compound  space group  system  theory  remark  result
ordered Ta2.5Nb0.5C2  P4/m  at 1.5 gigapascals  BEEF-vdW  -  DOS near E_F (about ±0.2 eV) 0.429 states/eV per atom
omega-phase titanium  -  uniaxial [1-100] strain of -2.4%  r²SCAN  -  average lateral strain 0.598 %
NiPtF6  R-3  +1.5% biaxial strain parallel to (10-10), zero out-of-plane strain  SevenNet-0 (machine-learned potential)  -  E_strain 1.926 meV/atom; average in-plane stress (tensile positive) 1.545 GPa
BeAg2GeTe3Se  P1  -  PET-OMAD-S (machine-learned potential)  -  cell volume per atom 26.5 Å^3/atom
Al3As2Sb  I-4m2  -  PET-OMat-S+D3(BJ) (machine-learned potential)  -  G_Hill 34.64 GPa; E_VRH 88.54 GPa; C11 120.5 GPa; C12 28.22 GPa; C13 51.30 GPa; C33 95.94 GPa
Cd2MgZn3Se6  P1  -  HSEsol  -  calculated energy band gap 2.05 eV
ordered CaS0.25Se0.75  Cmmm  -3.6% biaxial strain parallel to (001), zero out-of-plane strain  r²SCAN  -  mean NN distance 2.823 angstrom; shortest bond length from Ca to its first coordination sphere 2.793 angstrom; d_max from Ca to its first coordination shell 2.918 angstrom
CoPtGe  F-43m  same cell size and shape as RhPtGe  PET-OMat-S (machine-learned potential)  -  lowest zone-centre optic mode frequency (negative when imaginary) 154.5 cm⁻¹
TiTaAlC  P-6m2  -  r²SCAN  -  lattice parameter a 3.057 angstrom; unit cell dimension c 13.84 angstrom; D_calc 7.943 g cm⁻³; mean NN distance 2.310 angstrom
CoPt3Al4  R3  -  HSE  -  cell volume per atom 13.9 Å^3/atom
Mg2Cd3Se5  I-4m2  -  DD-r2SCANH  -  calculated minimum direct band gap 2.800 eV
HfRh2Cu  P4/mmm  -  GGA-PBEsol  -  cell volume per atom 14.4 Å^3/atom
ordered CsNi2Se1.5S0.5  Amm2  -  HSE  doubtful: it relaxed to a cell whose proportions differ from the given one's by over 8%  calculated energy band gap 0.34 eV
NaLiTe  P4/nmm  -  PBEsol+D3(BJ)  -  electron effective mass 0.43 m_e
LaYAgMg  P4mm  -  LDA  doubtful: it includes the strain energy of another functional's geometry  heat of formation -0.16 eV atom⁻¹
In2AgZn  Pm  -  HSE  doubtful  ⟨v_F⟩ 12.14 10⁵ m/s